Calculated properties

When the band of the Ru-O stretch of OH bonded to Ru (mixed with the Ru-O stretch of O bonded to Ru and Si; one mode per cell) at the reacting site after the step O-Ru(C5H5)* + H2O + H2O → O-Ru(OH)* + CpH + H2O (earlier: RuCp2 binds at O-H and loses Cp as CpH) on alpha-cristobalite SiO2 (101) surface carrying 4.9 × 10¹⁴ single silanols/cm² (in-plane cell area of 1.6 nm²) is calculated with DFT (PBEsol) (remark: such values missed their lab check in r2SCAN+rVV10; the product may have lower forms; less sure, as it couples to atoms that were held), the harmonic wavenumber is 612 cm^-1.